DFT results

In₃Al₂As₃P₂ (space group Cm, No. 8)
functional: DFT (PBEsol)
maximum phonon frequency at Γ (simulation cell): 412.0 cm^-1

ordered Zn₀.₂₅Cd₀.₇₅S (space group Pm-3m, No. 221)
functional: HSE06 hybrid DFT
maximum phonon frequency at Γ (simulation cell): 267.9 cm^-1

RbAuC₂ (space group P4₂/mmc, No. 131)
functional: HSE06 hybrid DFT
maximum phonon frequency at Γ (simulation cell): 2079 cm^-1

ZrSnO₄ (space group C2/m, No. 12)
functional: rigid-ion Morse (force field)
maximum phonon frequency at Γ (simulation cell): 931.2 cm^-1
energy of mixing ΔE_mix (reference states: SnO₂ and ZrO₂, both in space group C2/m): -0.795 meV per atom

ZnCdN4F4 (space group C2/m)
functional: PBEsol+D3(BJ)
remark: doubtful: the result may have an error that comes from the set-up or the analysis
maximum phonon frequency at Γ (simulation cell): 2306 cm^-1

BaSrZnTeO₆ (space group Cm, No. 8)
functional: DFT (PBEsol)
maximum phonon frequency at Γ (simulation cell): 692.1 cm^-1

Cs₂KRbPt₂C₄ (space group Cm, No. 8)
functional: r2SCAN meta-GGA
remark: doubtful: differences from other cells or methods may come from unequal k-meshes, smearings or other settings
maximum phonon frequency at Γ (simulation cell): 1841 cm^-1

antimony tritelluride (space group Cm, No. 8)
functional: r2SCAN+D3(BJ)
maximum phonon frequency at Γ (simulation cell): 176.2 cm^-1

Ti₄NiAg (space group P4/mmm, No. 123)
functional: MACE-MPA-0 (machine-learned potential)
maximum phonon frequency at Γ (simulation cell): 295.8 cm^-1

Fr2LuAgI2Br4 (space group I4/mmm)
functional: PET-MAD-S 1.6 (machine-learned potential)
maximum phonon frequency at Γ (simulation cell): 164.8 cm^-1

In2GaAl3Se3S3 (space group P31m)
functional: HSE06+D3
maximum phonon frequency at Γ (simulation cell): 412.1 cm^-1
energy of mixing ΔE_mix (reference states: GaAlSeS and InAlSeS, both in space group P3m1): 1.958 meV per atom

wurtzite magnesia (space group P6₃mc, No. 186)
functional: DFT (PBEsol)
maximum phonon frequency at Γ (simulation cell): 562.8 cm^-1

Y₂NbVO₈ (space group I-4, No. 82)
functional: DFT (PBEsol)
maximum phonon frequency at Γ (simulation cell): 808.3 cm^-1

Cs₃BS₂O (space group Pm, No. 6)
functional: DFT (PBEsol)
maximum phonon frequency at Γ (simulation cell): 1299 cm^-1

Sb₂Ti₄O₁₁ (space group C2/m, No. 12)
functional: HSE06 hybrid DFT
maximum phonon frequency at Γ (simulation cell): 946.6 cm^-1

LiAgTa₂O₆ (space group R3, No. 146)
functional: r2SCAN meta-GGA
maximum phonon frequency at Γ (simulation cell): 920.6 cm^-1
energy of mixing ΔE_mix (reference states: LiTaO₃ and AgTaO₃, both in space group R3c): 26.55 meV per atom

K₃Br₂ClF₆ (space group C2/m, No. 12)
functional: HSE06 hybrid DFT
maximum phonon frequency at Γ (simulation cell): 480.0 cm^-1
energy of mixing ΔE_mix (reference states: KClF₂ and KBrF₂, both in space group C2/m): 0.768 meV per atom

Ti2WAl3 (space group P2/m)
functional: MACE-MPA-0 (machine-learned potential)
maximum phonon frequency at Γ (simulation cell): 322.6 cm^-1

CaTlInBr3Cl (space group Cm)
functional: r2SCAN meta-GGA
maximum phonon frequency at Γ (simulation cell): 231.7 cm^-1
energy of mixing ΔE_mix (reference states: CaTlInBr₄ and CaTlInCl₄, both in space group Cm): 6.555 meV per atom

nickel monoxide (space group R-3m, No. 166), -2.25% [11-20] uniaxial strain
functional: r2SCAN meta-GGA
maximum phonon frequency at Γ (simulation cell): 524.4 cm^-1
maximum local spin moment: 1.588 Bohr magnetons
strain energy: 3.526 meV per atom
axial stress under uniaxial loading (tensile positive): -5.558 GPa
observed: unstrained NiO (NaCl type, rhombohedrally distorted, R-3m): ordered moment = 1.8 μB (for Ni)

Mg2Zn2S3O (space group Cm)
functional: r2SCAN meta-GGA
maximum phonon frequency at Γ (simulation cell): 544.5 cm^-1
energy of mixing ΔE_mix (reference states: MgZnS₂ and MgZnO₂, both in space group Cm): 77.49 meV per atom

CsRbLi2BrCl3 (space group Cm)
functional: r2SCAN meta-GGA
maximum phonon frequency at Γ (simulation cell): 360.8 cm^-1
energy of mixing ΔE_mix (reference states: CsRbLi₂Br₄ and CsRbLi₂Cl₄, both in space group Amm2): 10.00 meV per atom

NbW₅ (space group P-1, No. 2)
functional: SevenNet-0 (machine-learned potential)
maximum phonon frequency at Γ (simulation cell): 210.8 cm^-1

Ba₃SeTe₂ (space group Immm, No. 71)
functional: r2SCAN meta-GGA
maximum phonon frequency at Γ (simulation cell): 120.0 cm^-1